{"compound": "gaseous MoCl4⁺", "system": "cation of: molybdenum tetrachloride", "method": "ωB97M-V//ωB97X-D3(BJ)", "spin degeneracy of the electronic ground state": 2}
{"compound": "gaseous RhCp(C2H4)⁻", "system": "anion of: (cyclopentadienyl)(ethylene)rhodium", "method": "ωB97M-V//ωB97X-D3(BJ)", "spin degeneracy of the electronic ground state": 2}
{"compound": "gaseous CoCl2(OH2)⁻", "system": "in loosely held pieces, anion of: aquadichlorocobalt", "method": "ωB97M-V//ωB97X-D3(BJ)", "spin degeneracy of the electronic ground state": 3}
{"compound": "gaseous BiBr⁻", "system": "anion of: bismuth monobromide", "method": "ωB97M-V//ωB97X-D3(BJ)", "spin degeneracy of the electronic ground state": 2}
{"compound": "gaseous NiCpH⁺", "system": "rearranged, cation of: (cyclopentadienyl)hydridonickel", "method": "ωB97M-V//ωB97X-D3(BJ)", "spin degeneracy of the electronic ground state": 2}
{"compound": "gaseous MnBr", "method": "ωB97M-V//PBE0-D3(BJ)", "ground-spin-state multiplicity": 7}
{"compound": "gaseous MoO2I⁺", "system": "cation of: iododioxomolybdenum", "method": "ωB97M-V//ωB97X-D3(BJ)", "spin degeneracy of the electronic ground state": 1}
{"compound": "gaseous Ni(CH3N(CH2)CH2CH(CH3)O)(dmap)", "system": "dmap: 1-dimethylamino-2-propoxide", "method": "ωB97M-V//ωB97X-V", "remark": "spin-contaminated", "ground-state spin degeneracy 2S+1": 2}
{"compound": "gaseous Ni(MeCp)(OH)⁺", "system": "cation of: hydroxo(methylcyclopentadienyl)nickel", "method": "ωB97M-V//ωB97X-D3(BJ)", "remark": "spin-contaminated", "spin degeneracy of the electronic ground state": 2}
{"compound": "gaseous Ta(OH)⁻", "system": "anion of: hydroxotantalum", "method": "ωB97M-V//ωB97X-D3(BJ)", "spin degeneracy of the electronic ground state": 4}
{"compound": "gaseous Mo(OSiF(OSiH3)2)Cl4", "method": "ωB97M-V//ωB97X-D3(BJ)", "ground-state spin degeneracy 2S+1": 2}
{"compound": "gaseous AlH2(NEtMe2)⁺", "system": "cation of: (ethyldimethylamine)dihydridoaluminium", "method": "ωB97M-V//ωB97X-D3(BJ)", "spin degeneracy of the electronic ground state": 1}
{"compound": "gaseous Hf(MeCp)2(OMe)⁺", "system": "cation of: methoxobis(methylcyclopentadienyl)hafnium", "method": "ωB97M-V//ωB97X-D3(BJ)", "spin degeneracy of the electronic ground state": 1}
{"compound": "gaseous B(PH3)", "system": "name: (phosphine)boron", "method": "ωB97M-V//ωB97X-D3(BJ)", "remark": "a ground state's spin is unsure", "spin degeneracy of the electronic ground state": 2}
{"compound": "gaseous GeCl2I⁺", "system": "cation of: dichloroiodogermyl radical", "method": "ωB97M-V//ωB97X-D3(BJ)", "spin degeneracy of the electronic ground state": 1}
{"compound": "gaseous Cu(OtBu)⁺", "system": "cation of: (tert-butoxo)copper", "method": "ωB97M-V//ωB97X-D3(BJ)", "spin degeneracy of the electronic ground state": 2}
{"compound": "gaseous V(O)H", "system": "name: hydridooxovanadium", "method": "ωB97M-V//ωB97X-D3(BJ)", "spin degeneracy of the electronic ground state": 3}
{"compound": "gaseous Ir(O2CH)3", "system": "name: tris(formato)iridium", "method": "ωB97M-V//ωB97X-D3(BJ)", "spin degeneracy of the electronic ground state": 1}
{"compound": "gaseous Co(allyl)⁺", "system": "cation of: (allyl)cobalt", "method": "ωB97M-V//ωB97X-D3(BJ)", "remark": "spin-contaminated", "spin degeneracy of the electronic ground state": 2}
{"compound": "gaseous MoCp(OH)2⁻", "system": "anion of: (cyclopentadienyl)dihydroxomolybdenum", "method": "ωB97M-V//ωB97X-D3(BJ)", "spin degeneracy of the electronic ground state": 3}
{"compound": "gaseous W(CO)4(SMe2)⁻", "system": "anion of: tetracarbonyl(dimethyl sulfide)tungsten", "method": "ωB97M-V//ωB97X-D3(BJ)", "spin degeneracy of the electronic ground state": 2}
{"compound": "gaseous RhHF2⁻", "system": "anion of: difluorohydridorhodium", "method": "ωB97M-V//ωB97X-D3(BJ)", "spin degeneracy of the electronic ground state": 2}
{"compound": "gaseous NiF(acac)", "system": "name: (acetylacetonato)fluoronickel", "method": "ωB97M-V//ωB97X-D3(BJ)", "spin degeneracy of the electronic ground state": 3}
{"compound": "gaseous Ga(OH)", "method": "ωB97M-V//PBE0-D3(BJ)", "ground-spin-state multiplicity": 1}